Simulation summary

Compound, Space group, Case, Method, Remark, Result
a free-standing (001) film of 6 cation layers cut from antipolar orthorhombic (Pbca) HfO2, -, "indexed on a 10.0 × 5.2 × 5.0 Å cell, bare", LDA on r²SCAN+rVV10 geometries, not checked against measurements, E_surf (mean of both faces) 2.01 J m⁻²; energy measured from that of the bulk P21/c monoclinic structure 573.9 meV per cation; energy of the parent bulk crystal relative to the bulk monoclinic (P21/c) phase 28.9 meV per cation; magnitude of the vacuum potential step across the slab 0.00 eV
cubic Y2O3, Ia-3, "Ni on Y's site, in its lowest form at each charge", hybrid DFT (HSE06), not checked against measurements, transition level ε(0/−) measured from the VBM 1.37 eV; rate of change with pressure of E_T − E_V for the (0/-1) level 40 meV/GPa; pressure coefficient of E_C − ε(0/-1) -11 meV/GPa